LiNaO₂ (P6₃/mmc, #194) by GGA-PBEsol => hole mass (harmonic mean over directions) 1.411 m_e, shear modulus (Hill average) 40.59 GPa, Young's modulus (Hill average) 100.4 GPa, elastic constant C11 127.3 GPa, elastic constant C12 38.29 GPa
Al₂Cu₃Zn(001) (Imma, #74), 12.5 Å film by PET-OMAD-S (machine-learned potential) => surface energy 1.0 J/m²
α2-trititanium aluminide, aluminum-site silver (Ag_Al), 1 in 6 by GGA-PBEsol => substitution energy 1.5 eV
alpha-Sn (Fd-3m), (311) surface, 5.9 Å film, hydrogen-capped by DFT-LDA => computed smallest direct gap 1.296 eV; vs measured: bulk Sn (α, Fd-3m): band gap = 0.0 eV (0 K)